DFT results

According to r2SCAN+rVV10, a neutral Be atom on In's site in InN(0001)-(2×2)-In_ad, clean surface (1.30 nm² surface cell) (remark: the polar slab has an unscreened field; the reference's carrier lies at the surface, so it depends on that one's depth) has a Bader charge of the Be atom (in the top atomic layer (a site that bears an adatom)) of 1.72 e, a Bader charge of the Be atom (in the top atomic layer (a threefold site)) of 1.73 e, a Bader charge of Be in the third atomic layer of 1.74 e and a net atomic charge of Be from Bader analysis, fifth atomic layer of 1.74 e.